Simulation summary

crystal	space group	system	method	remark	result
ZrHfO4	Pc	Vac_O-Vac_O complex, polar orthorhombic phase, Hf and Zr in alternate (001) planes, charge +2, on the O site with 2 Hf at 2.04 to 2.13 Å and 1 Zr at 2.17 Å and the O site with 2 Hf at 2.12 to 2.24 Å and 2 Zr at 2.15 to 2.26 Å, atom: O with 2 Hf at 2.09 to 2.72 Å and 2 Zr at 2.12 to 2.30 Å, 2.3 Å from the defect	HSE06 ΔSCF on r2SCAN geometries	such values missed their lab check	core-level O 1s binding-energy shift (relative to the same site in the perfect crystal) 0.68 eV; core-level O 1s binding-energy shift (relative to the mean over O's sites in the perfect crystal) 0.45 eV
hydroxylated β-Ga2O3(010) surface (5.8 terminal OH nm⁻², 5.8 bridging OH nm⁻²)	-	reaction O-H* + SnMe4 → O-SnMe3* + CH4 (first ligand exchange), 1.37 nm² supercell	r2SCAN+rVV10	-	length of the new Sn-O bond in the product 2.00 Å